Crystal	Space group	Theory	Calculated direct gap Eg,dir with spin-orbit coupling included [eV]
I6Li2RbSb	R-3	r²SCAN+rVV10	2.65
Br5InPb2	P21/c	r²SCAN+rVV10	2.24